Crystal & Space group & System & Theory & Remark & Volume [Å³ per atom] \\
\hline
CdHgSeTe & Pmm2 & - & r²SCAN & - & 32.3 \\
ZnSnCdO$_3$ & P4mm & - & rev-vdW-DF2 & - & 15.6 \\
FePd & Pm$\bar{3}$m & - & MACE-MPA-0 (machine-learned potential) & not the ground state & 14.4 \\
Pb$_3$MgO$_4$ & I4mm & +1.5% biaxial strain in the (001) plane & LDA & - & 18.1 \\